[DFT (r2SCAN)] tetragonal MnPdCu₂ in P4/mmm: average Bader charge of Mn = 0.81 e, average Bader charge of Pd = -0.64 e, average Bader charge of Cu = -0.08 e
[DFT (r2SCAN)] cubic ScRhPdZn in F4̄3m: average Bader charge of Sc = 1.60 e, average Bader charge of Rh = -0.98 e, average Bader charge of Pd = -0.85 e, average Bader charge of Zn = 0.23 e